[PET-OMat-S (machine-learned potential)] CoAg2Al (P3m1): volume = 15 Å³/atom